First-principles data

ωB97M-V//ωB97X-D3(BJ) run on gaseous Cu(acac)(PH3), name: (acetylacetonato)(phosphine)copper (remark: not checked against measurements; the double hybrid and the other functionals disagree) finished: vertical ionization energy = 7.71 eV, adiabatic ionization energy = 7.19 eV
PBE0-D3(BJ)//ωB97X-D3(BJ) run on gaseous Ti(NH2)3, name: triamidotitanium (remark: not checked against measurements) finished: vertical ionization energy = 6.55 eV, adiabatic ionization energy = 6.37 eV
B2GP-PLYP-D3(BJ)//ωB97X-D3(BJ) run on gaseous Si(nBu)F2, name: butyldifluorosilicon (remark: not checked against measurements) finished: vertical ionization energy = 8.48 eV, adiabatic ionization energy = 6.98 eV, vertical electron affinity = 0.84 eV, anion vertical detachment energy = 2.15 eV
ωB97M-V//ωB97X-D3(BJ) run on gaseous Pd(CO)2, name: dicarbonylpalladium (remark: not checked against measurements) finished: vertical ionization energy = 8.41 eV, adiabatic ionization energy = 8.20 eV, vertical electron affinity = 0.21 eV, adiabatic electron affinity = 0.35 eV, anion vertical detachment energy = 0.52 eV
PBE0-D3(BJ)//ωB97X-D3(BJ) run on gaseous CClBr2I, name: dibromochloroiodomethane finished: vertical ionization energy = 9.41 eV
r2SCAN-D4//ωB97X-D3(BJ) run on gaseous Al(acac)3, name: tris(acetylacetonato)aluminium (remark: not checked against measurements) finished: vertical ionization energy = 7.41 eV, adiabatic ionization energy = 7.47 eV, adiabatic electron affinity = 0.27 eV, anion vertical detachment energy = 0.63 eV
PBE0-D3(BJ)//ωB97X-D3(BJ) run on gaseous BF3(NHMe2), name: (dimethylamine)trifluoroboron (remark: not checked against measurements) finished: vertical ionization energy = 11.82 eV, adiabatic ionization energy (the cation is in loosely held pieces) = 9.00 eV
r2SCAN-D4//ωB97X-D3(BJ) run on gaseous B(CH2tBu)Cl2, name: dichloro(neopentyl)borane (remark: this method's mean absolute error is over its lab check's limit) finished: vertical ionization energy = 10.00 eV
B2GP-PLYP-D3(BJ)//ωB97X-D3(BJ) run on gaseous CoI(CO)2, name: dicarbonyliodocobalt (remark: not checked against measurements; lacks the spin-orbit correction) finished: vertical ionization energy = 8.71 eV
ωB97M-V//ωB97X-D3(BJ) run on gaseous Hf(OtBu)4, name: tetrakis(tert-butoxo)hafnium (remark: not checked against measurements) finished: vertical ionization energy = 9.24 eV, adiabatic ionization energy = 8.55 eV
PBE0-D3(BJ)//ωB97X-D3(BJ) run on gaseous Y(OH)2, name: dihydroxoyttrium (remark: not checked against measurements) finished: vertical ionization energy = 5.75 eV, adiabatic ionization energy = 5.65 eV, vertical electron affinity = 0.62 eV, adiabatic electron affinity = 0.66 eV, anion vertical detachment energy = 0.68 eV
CCSD(T)//ωB97X-D3(BJ) run on gaseous GaMe(NH3), name: ammine(methyl)gallium (remark: not checked against measurements) finished: vertical ionization energy = 7.08 eV, adiabatic ionization energy = 6.72 eV
PBE0-D3(BJ)//ωB97X-D3(BJ) run on gaseous AlMe2(CH2SiMe3), name: dimethyl(trimethylsilylmethyl)aluminium finished: vertical ionization energy = 8.75 eV, adiabatic ionization energy = 8.00 eV
r2SCAN-D4//ωB97X-D3(BJ) run on gaseous TiOBr2, name: dibromooxotitanium (remark: not checked against measurements) finished: vertical ionization energy = 10.43 eV, adiabatic ionization energy = 10.15 eV, vertical electron affinity = 2.26 eV, adiabatic electron affinity = 2.53 eV, anion vertical detachment energy = 2.74 eV
B2GP-PLYP-D3(BJ)//ωB97X-D3(BJ) run on gaseous cod, name: 1,5-cyclooctadiene finished: vertical ionization energy = 9.01 eV, adiabatic ionization energy = 8.52 eV
CCSD(T)//ωB97X-D3(BJ) run on gaseous Pt(PMe3), name: (trimethylphosphine)platinum (remark: not checked against measurements) finished: vertical ionization energy = 7.34 eV, adiabatic ionization energy = 7.14 eV